DFT results

optB88-vdW run on CaGeN in P4/nmm, No. 129 finished: density of states within about 0.4 eV of the Fermi level = 0.173 states/eV per atom